Computed values

r²SCAN+rVV10 predicts that LiWO$_3$ (P2$_1$/c, No. 14) has a theoretical density of 7.65 g/cc, a formation energy with respect to competing phases of 46 meV/atom and an atomisation energy per atom of 6.02 eV atom⁻¹.
DFT-r2SCAN predicts that NaCmGe$_{38}$Se$_8$S$_{32}$ (P$\bar{1}$, No. 2) has a theoretical density of 4.45 g/cc, a formation energy with respect to competing phases of 140 meV/atom and an atomisation energy per atom of 3.57 eV atom⁻¹.
r²SCAN+U gives Mg$_{27}$Ni$_8$TcO$_{36}$ (P4/mmm, No. 123) a theoretical density of 4.46 g/cc and a formation energy with respect to competing phases of 39 meV/atom.
DFT-r2SCAN gives CdSe3I2 (P-1) a theoretical density of 4.55 g/cc, a formation energy with respect to competing phases of 29 meV/atom and an atomisation energy per atom of 2.19 eV atom⁻¹.
DFT-r2SCAN gives Ga$_{15}$TcON$_{15}$ (Cm, No. 8) a theoretical density of 6.12 g/cc, a formation energy with respect to competing phases of 127 meV/atom and an atomisation energy per atom of 4.44 eV atom⁻¹.
r²SCAN+rVV10 predicts that ZnGa$_2$SnN$_4$ (Pc, No. 7) has a theoretical density of 6.42 g/cc, a formation energy with respect to competing phases of 4 meV/atom and an atomisation energy per atom of 4.23 eV atom⁻¹.
DFT-r2SCAN predicts that Cs$_3$ErAs$_2$ (Ia$\bar{3}$, No. 206) has a theoretical density of 5.11 g/cc and a formation energy with respect to competing phases of 109 meV/atom.
DFT-r2SCAN gives TaNi$_2$Pd (I4/mmm, No. 139) a theoretical density of 12.80 g/cc, a formation energy with respect to competing phases of 65 meV/atom, an atomisation energy per atom of 5.66 eV atom⁻¹ and a N(E$_F$) of 0.35 per eV per atom.
DFT-r2SCAN predicts that Th$_3$Rh$_3$Sb$_4$ (I$\bar{4}$3d, No. 220) has a theoretical density of 10.45 g/cc, a formation energy with respect to competing phases of 14 meV/atom, an atomisation energy per atom of 5.50 eV atom⁻¹ and a N(E$_F$) of 0.98 per eV per atom.
DFT-r2SCAN gives CsSi2BO6 (I41/acd) a theoretical density of 3.57 g/cc, a formation energy with respect to competing phases of -35 meV/atom and an atomisation energy per atom of 6.18 eV atom⁻¹.
r²SCAN+U predicts that CaV2O6 (C2/m) has a theoretical density of 3.10 g/cc and a formation energy with respect to competing phases of -11 meV/atom.
DFT-r2SCAN gives CsKBa$_5$Nb$_8$O$_{26}$ (P4/mmm, No. 123) a theoretical density of 5.14 g/cc, a formation energy with respect to competing phases of 35 meV/atom and an atomisation energy per atom of 6.38 eV atom⁻¹.
DFT-r2SCAN predicts that Ca7Pb2Ge7F48 (R3) has a theoretical density of 3.76 g/cc, a formation energy with respect to competing phases of 10 meV/atom and an atomisation energy per atom of 4.57 eV atom⁻¹.
vdW-DF-cx gives BiS$_2$ (C2/m, No. 12) a theoretical density of 6.50 g/cc and a formation energy with respect to competing phases of 3 meV/atom.
r²SCAN+D4 predicts that Li$_3$Ag$_{15}$IBr$_{17}$ (P31m, No. 157) has a theoretical density of 5.09 g/cc and a formation energy with respect to competing phases of 67 meV/atom.
DFT-r2SCAN gives AuAlTe$_2$ (I$\bar{4}$2d, No. 122) a theoretical density of 6.63 g/cc, a formation energy with respect to competing phases of 43 meV/atom and an atomisation energy per atom of 3.23 eV atom⁻¹.
r²SCAN-L predicts that Zr7Ni4As8 (Pm) has a theoretical density of 7.02 g/cc and a N(E$_F$) of 0.48 per eV per atom.
DFT-r2SCAN gives Ca3C3Se (P-6m2) a theoretical density of 2.94 g/cc, a formation energy with respect to competing phases of 95 meV/atom and an atomisation energy per atom of 5.29 eV atom⁻¹.
DFT-r2SCAN predicts that Na$_2$ZnSbI (P4/nmm, No. 129) has a theoretical density of 4.29 g/cc, a formation energy with respect to competing phases of 20 meV/atom, an atomisation energy per atom of 2.31 eV atom⁻¹ and a N(E$_F$) of 0.07 per eV per atom.
DFT-r2SCAN gives BaLu2O4 (Pnma) a theoretical density of 8.82 g/cc, a formation energy with respect to competing phases of -1 meV/atom and an atomisation energy per atom of 6.73 eV atom⁻¹.
DFT-r2SCAN gives ErScNi (Pm, No. 6) a theoretical density of 7.37 g/cc, a formation energy with respect to competing phases of 20 meV/atom and a N(E$_F$) of 0.99 per eV per atom.
DFT-r2SCAN gives Tm$_8$Ni$_3$Pt$_{21}$ (Fm$\bar{3}$m, No. 225) a theoretical density of 17.81 g/cc, a formation energy with respect to competing phases of 25 meV/atom and a N(E$_F$) of 0.70 per eV per atom.
r²SCAN+rVV10 predicts that AcTe (Fm$\bar{3}$m, No. 225) has a theoretical density of 7.94 g/cc, an atomisation energy per atom of 4.94 eV atom⁻¹ and a N(E$_F$) of 0.617 per eV per atom.
r²SCAN+rVV10 gives β-Ga$_2$Se$_3$ (Cc, No. 9) a theoretical density of 5.07 g/cc, a formation energy with respect to competing phases of -24 meV/atom and an atomisation energy per atom of 3.51 eV atom⁻¹. Experiment gives Ga2Se3 (phase not stated) a cohesive energy of 3.37 eV per atom (heats of formation).